Simulation summary

compound & symmetry & system & method & result & experimental value \\
\hline
monoclinic LaYSi$_{2}$O$_{7}$ & #5 & - & GGA-PBE & density 4.256 g cm⁻³; mean nearest-neighbour distance 1.768 Å; a 7.123 Å; b 9.241 Å; c lattice constant 4.784 Å; β angle of the conventional unit cell 101.1 deg & - \\
ZrCo2 & Fd-3m & +0.5% biaxial strain in the (001) plane & GGA-PBEsol & density 8.755 g cm⁻³; mean nearest-neighbour distance 2.543 Å; minimum distance from Zr to its nearest neighbors 2.814 Å; d$_{max}$ from Zr to its first coordination shell 2.953 Å; strain perpendicular to the (001) plane -0.481 % & unstrained ZrCo2 (Fd-3m): density 8.46 g/cm³ \\
orthorhombic NbWSi$_{4}$ & #67 & - & r²SCAN & density 7.698 g cm⁻³; mean nearest-neighbour distance 2.635 Å; a 4.590 Å; b 7.983 Å; c lattice constant 9.162 Å; average nearest-neighbor distance at the 10-coordinate Nb site 2.657 Å & - \\
VTiSi2 & Cmmm & - & r²SCAN & density 4.735 g cm⁻³; mean nearest-neighbour distance 2.514 Å; a 3.459 Å; b 4.222 Å; c lattice constant 7.443 Å; average nearest-neighbor distance at the 12-coordinate V site 2.661 Å & - \\